Calculated properties

crystal  system  functional  remark  ¹¹⁵In nuclear quadrupole coupling constant (C_Q) [MHz]
amorphous InGaZnO4 of low density (5.24 g/cm³)  In atom (bonded to 5 O; 3.52 Å from the defect) at an O vacancy holding one H (charge -1; as H on metal; the missing O was bonded to 2 In and 1 Ga; nearest metals Ga at 1.8 Å, In at 2.2 Å, In at 2.5 Å, Ga at 3.2 Å and In at 3.5 Å)  LAK on r2SCAN geometries  such values missed their lab check, which had only other elements; a learned potential made the glass; metals trap two of the electrons, and in HSE06 such forms are almost never as stable as charge +1; includes a lasting rearrangement of the glass; the sign means little, as η is near 1  167